Simulation summary

crystal, symmetry, theory, remark, result
cobalt metavanadate (CoV2O6), #15, r²SCAN+U, -, stiffness coefficient c44 23.5 GPa; stiffness coefficient c55 34.2 GPa; stiffness coefficient c66 46.6 GPa; stiffness coefficient c15 -0.9 GPa; stiffness coefficient c25 -6.2 GPa; stiffness coefficient c35 -1.6 GPa
SrPd2InGa, P4/nmm, r2SCAN, -, stiffness coefficient c11 110 GPa; stiffness coefficient c12 57.9 GPa; stiffness coefficient c13 73.6 GPa; stiffness coefficient c33 107 GPa; stiffness coefficient c44 27.5 GPa; stiffness coefficient c66 16.1 GPa
MgHf2Ti, P4/mmm, r2SCAN, -, stiffness coefficient c11 163 GPa; stiffness coefficient c12 36.9 GPa; stiffness coefficient c13 58.1 GPa; stiffness coefficient c33 108 GPa; stiffness coefficient c44 58.8 GPa; stiffness coefficient c66 25.3 GPa
C8H7CoNO5, #2, r²SCAN+rVV10, -, stiffness coefficient c44 22.5 GPa; stiffness coefficient c55 19.9 GPa; stiffness coefficient c66 16.9 GPa; stiffness coefficient c14 -0.1 GPa; stiffness coefficient c15 5.5 GPa; stiffness coefficient c16 18.1 GPa
Rh2PtSn, #123, r2SCAN, -, stiffness coefficient c11 327 GPa; stiffness coefficient c12 157 GPa; stiffness coefficient c13 188 GPa; stiffness coefficient c33 300 GPa; stiffness coefficient c44 123 GPa; stiffness coefficient c66 108 GPa
FeIn3Ti2O10, #4, r²SCAN+U, -, stiffness coefficient c11 397 GPa; stiffness coefficient c12 168 GPa; stiffness coefficient c13 117 GPa; stiffness coefficient c22 324 GPa; stiffness coefficient c23 115 GPa; stiffness coefficient c33 268 GPa
Sc3Ga5, #62, r2SCAN, -, stiffness coefficient c44 49.9 GPa; stiffness coefficient c55 39.8 GPa; stiffness coefficient c66 38.4 GPa
Y8MgNi2Al, #44, r2SCAN, -, stiffness coefficient c44 26.7 GPa; stiffness coefficient c55 25.2 GPa; stiffness coefficient c66 21.5 GPa
ZrTi2Pd4Sb4, #6, r2SCAN, -, stiffness coefficient c46 0.9 GPa
Hf2VB2, #127, r2SCAN, -, stiffness coefficient c11 358 GPa; stiffness coefficient c12 90.1 GPa; stiffness coefficient c13 112 GPa; stiffness coefficient c33 331 GPa; stiffness coefficient c44 174 GPa; stiffness coefficient c66 154 GPa
BaYSe2F, P4/mmm, r²SCAN+rVV10, -, stiffness coefficient c11 131 GPa; stiffness coefficient c12 30.5 GPa; stiffness coefficient c13 17.6 GPa; stiffness coefficient c33 162 GPa; stiffness coefficient c44 21.1 GPa; stiffness coefficient c66 31.7 GPa
Au2P3, #12, r2SCAN, -, stiffness coefficient c44 51.9 GPa; stiffness coefficient c55 39.4 GPa; stiffness coefficient c66 16.8 GPa; stiffness coefficient c15 -37.1 GPa; stiffness coefficient c25 0.7 GPa; stiffness coefficient c35 -8.4 GPa
K2Ca3Si3O10, #2, r2SCAN, -, stiffness coefficient c45 -4.7 GPa; stiffness coefficient c46 -5.2 GPa; stiffness coefficient c56 -7.9 GPa
CrTiO3, #1, r²SCAN+U, -, stiffness coefficient c44 111 GPa; stiffness coefficient c55 113 GPa; stiffness coefficient c66 87.9 GPa; stiffness coefficient c14 -14.4 GPa; stiffness coefficient c15 -6.1 GPa; stiffness coefficient c16 1.1 GPa
KDyS2, #166, r²SCAN+rVV10, -, stiffness coefficient c11 105 GPa; stiffness coefficient c12 27.2 GPa; stiffness coefficient c13 28.0 GPa; stiffness coefficient c33 81.1 GPa; stiffness coefficient c44 32.4 GPa; stiffness coefficient c14 11.5 GPa
lammerite (copper arsenate), -, r2SCAN, -, stiffness coefficient c44 54.7 GPa; stiffness coefficient c55 64.4 GPa; stiffness coefficient c66 47.7 GPa; stiffness coefficient c15 11.3 GPa; stiffness coefficient c25 9.8 GPa; stiffness coefficient c35 10.7 GPa
Rh4Si3As, #6, r2SCAN, -, stiffness coefficient c46 1.3 GPa
V2(PO4)(P2O7), #2, r²SCAN+U, -, stiffness coefficient c24 16.8 GPa; stiffness coefficient c25 -2.8 GPa; stiffness coefficient c26 -15.9 GPa; stiffness coefficient c34 5.1 GPa; stiffness coefficient c35 4.9 GPa; stiffness coefficient c36 -16.5 GPa
Ag5BiSe4, #12, r2SCAN, elastically unstable, stiffness coefficient c44 6.7 GPa; stiffness coefficient c55 12.0 GPa; stiffness coefficient c66 -2.4 GPa; stiffness coefficient c15 -1.7 GPa; stiffness coefficient c25 -4.6 GPa; stiffness coefficient c35 -4.3 GPa
CaAu6Al, #123, r2SCAN, elastically unstable, stiffness coefficient c11 94.5 GPa; stiffness coefficient c12 110 GPa; stiffness coefficient c13 94.0 GPa; stiffness coefficient c33 148 GPa; stiffness coefficient c44 31.1 GPa; stiffness coefficient c66 17.1 GPa
Ca2MgPtAl3Ge2, #38, r2SCAN, -, stiffness coefficient c11 155 GPa; stiffness coefficient c12 57.0 GPa; stiffness coefficient c13 48.9 GPa; stiffness coefficient c22 134 GPa; stiffness coefficient c23 40.4 GPa; stiffness coefficient c33 140 GPa
calcite lutetium borate, -, r2SCAN, -, stiffness coefficient c11 305 GPa; stiffness coefficient c12 128 GPa; stiffness coefficient c13 113 GPa; stiffness coefficient c33 182 GPa; stiffness coefficient c44 73.0 GPa; stiffness coefficient c14 31.0 GPa
SrMg2(AsO4)2, P-1, r2SCAN, -, stiffness coefficient c45 -0.8 GPa; stiffness coefficient c46 -1.5 GPa; stiffness coefficient c56 5.9 GPa
Co3(C2O4)(SeO3)2, #12, r²SCAN+U, -, stiffness coefficient c44 10.2 GPa; stiffness coefficient c55 47.4 GPa; stiffness coefficient c66 20.9 GPa; stiffness coefficient c15 6.6 GPa; stiffness coefficient c25 21.6 GPa; stiffness coefficient c35 31.3 GPa